| Crystal | System | Theory | Remark | Result |
|---|---|---|---|---|
| an O vacancy near the interface of amorphous HfO2 on amorphous InGa3Zn2O8 | 5.5 Å into the amorphous HfO2 from interface 2, at a site bonded to 4 Hf | r²SCAN | one site in one model; one charge is only metastable; a nearby site is lower; a lower state of another sort isn't counted; a lower structure may be missing; the same calculation in HSE06 missed its lab check | E_t − E_v (+2/+1), a-InGa3Zn2O8 2.24 eV |
| interstitial O near the interface of amorphous Al2O3 on amorphous InGa3Zn2O8 | 2.9 Å into the amorphous Al2O3 from interface 2, bonded to 2 O at charge +2, bonded to 3 Al at charge -2 | HISS | one site in one model; the glass itself may hold the carrier; the same calculation in HSE06 missed its lab check | E_t − E_v (+2/+1), a-InGa3Zn2O8 0.63 eV; E_t − E_v (0/-2), a-InGa3Zn2O8 2.83 eV |